the gas-phase reaction Ni(CH2CHCH2)Cp → Ni + cyclo[CH(CH2CHCH2)CHCHCHCH] was studied in ωB97M-V//PBE0-D3(BJ) (remark: not checked against measurements; unsure, as CCSD(T) disagrees; a ground state's spin is unsure), where its Δ$_r$H(298 K) equals 315.2 kJ mol⁻¹. the gas-phase reaction Al(CH3)BrCl → AlBrCl + CH3 was studied in CCSD(T)//PBE0-D3(BJ) (remark: not checked against measurements), where its Δ$_r$H(298 K) equals 345.4 kJ mol⁻¹. Within ωB97M(2)//PBE0-D3(BJ), the gas-phase reaction InMe2(OiPr) → InHMe2 + Me2CO (remark: not checked against measurements) is found to have a ΔH$_{rxn}$ at 298 K of 96.1 kJ mol⁻¹. the gas-phase reaction WCp2H2 + H2 → WCpH3 + CpH was studied in ωB97M(2)//PBE0-D3(BJ) (remark: not checked against measurements; far from the other functionals; a ground state's spin is unsure), where its ΔH$_{rxn}$ at 298 K equals 373.9 kJ mol⁻¹. Within ωB97M(2)//PBE0-D3(BJ), the gas-phase reaction SnCl3(NHiPr) → SnCl3(NH2) + propene (remark: not checked against measurements) is found to have a ΔH$_{rxn}$ at 298 K of 75.0 kJ mol⁻¹. the gas-phase reaction CH2CHCHCCCH2 → CH2CCCHCCH + H2 was studied in r²SCAN+rVV10//PBE0-D3(BJ) (remark: not checked against measurements), where its Δ$_r$H(298 K) equals 198.4 kJ mol⁻¹. the gas-phase reaction Mg(iPr)2 → MgH(iPr) + propene was studied in r²SCAN-D4//PBE0-D3(BJ) (remark: not checked against measurements), where its ΔH$_{rxn}$ at 298 K equals 74.1 kJ mol⁻¹. the gas-phase reaction SnEtCl3 → SnHCl3 + C2H4 was studied in CCSD(T)//PBE0-D3(BJ) (remark: not checked against measurements), where its ΔH$_{rxn}$ at 298 K equals 132.3 kJ mol⁻¹. the gas-phase silylation Ru(MeCp)2 + SiH4 → Ru(MeCp)(SiH3) + MeCpH (MeCpH: 1-methylcyclopentadiene) was studied in PW6B95-D3(BJ)//ωB97X-D3(BJ) (remark: not checked against measurements), where its Δ$_r$H(298 K) equals 297.9 kJ mol⁻¹. the gas-phase reaction MoOCl4 + Si(CH3)(OSiH3)3 → MoO(CH3)Cl3 + SiCl(OSiH3)3 (second reactant: a molecular model of a methyl; surface modeled: a low-k organosilicate) was studied in CCSD(T)//ωB97X-D3(BJ) (remark: not checked against measurements), where its Δ$_r$H(298 K) equals -10.0 kJ mol⁻¹. the gas-phase reaction MoOBr3 → MoOBr2 + Br was studied in optB88-vdW//PBE0-D3(BJ) (remark: not checked against measurements), where its Δ$_r$H(298 K) equals 297.6 kJ mol⁻¹. Within r²SCAN-D4//ωB97X-D3(BJ), the gas-phase insertion Pt(CH3)2(cod) + SiH2 → Pt(SiH2CH3)(CH3)(cod) (cod: 1,5-cyclooctadiene) (remark: the same calculation in ωB97M-V missed its lab check on transition metals' reaction enthalpies) is found to have a Δ$_r$H(298 K) of -333.3 kJ mol⁻¹.